First-principles data

The (001) face of tetragonal ordered Mg0.25Hg0.75Te [I-42m] was studied in r²SCAN+rVV10, where its ionization energy equals 5.52 eV.
Within DFT-r2SCAN, the (10-14) face of rhombohedral calcium nitride bromide (Ca2NBr) [R-3m] is found to have an ionization energy of 3.79 eV.
The (001) face of monoclinic RbV4O10 (rubidium vanadium oxide) [P2_1/m] was studied in DFT-r2SCAN, where its ionization energy equals 3.86 eV.
The (100) face of tetragonal silica (SiO2) [I-42d] was studied in DFT-r2SCAN, where its ionization energy equals 8.66 eV. As measured, SiO2 (amorphous) has an ionisation energy of 9.4 eV.
The (110) face of tetragonal Pb2HfO6 (lead hafnium oxide) [P4_2/mnm] was studied in DFT-r2SCAN, where its ionization energy equals 7.40 eV.
Within DFT-r2SCAN, the (001) surface of Ho2Ge2O7 [P41212] (remark: 4f levels left out) is found to have an ionization energy of 6.04 eV.
Within DFT-r2SCAN, the (10-1) face of monoclinic PbTi2O6 (lead titanium oxide) [C2/m] is found to have an ionization energy of 7.28 eV.
Within DFT-r2SCAN, the (001) face of orthorhombic CaTiN2 (calcium titanium nitride) [Pmmn] is found to have an ionization energy of 3.12 eV.
Within DFT-r2SCAN, the (0001) face of hexagonal In2BP3O12 [P6_3/m] is found to have an ionization energy of 7.48 eV.
The (13-2) face of monoclinic InSc2Au2AgO6 [C2/m] was studied in DFT-r2SCAN, where its ionization energy equals 5.30 eV.
The (11-20) face of rhombohedral Pr3RhTe4 (praseodymium rhodium telluride) [R3m] was studied in r²SCAN+rVV10 (remark: 4f levels left out), where its ionization energy equals 3.71 eV.
Within r²SCAN+rVV10, the (111) surface of Ca4Y2WO8F4 [P-1] is found to have an ionization energy of 6.32 eV.
The (100) face of orthorhombic CuZn2Ta2N5 (copper zinc tantalum nitride) [Cmc2_1] was studied in DFT-r2SCAN, where its ionization energy equals 4.96 eV.
Within DFT-r2SCAN, the (101) face of orthorhombic KAs (potassium arsenide) [P2_12_12_1] is found to have an ionization energy of 2.12 eV.
The (001) face of tetragonal AgHg2InS4 (silver mercury indium sulfide) [I-42m] was studied in DFT-r2SCAN, where its ionization energy equals 5.73 eV.
The (-111) face of triclinic Na8O8H6 [P-1] was studied in r²SCAN+rVV10, where its ionization energy equals 3.40 eV.